Rb2Y2HfS6 [C2/m, No. 12] was studied in r2SCAN+rVV10, where its energy above hull equals 0.0 meV/atom, its cohesive energy equals 5.32 eV/atom, its density equals 3.91 g/cm³ and its formation energy with spin-orbit coupling equals -2.091 eV/atom. Within r2SCAN, BaLaMnN4 [P21/m] is found to have an energy above hull of 36 meV/atom, a cohesive energy of 4.97 eV/atom and a density of 5.44 g/cm³.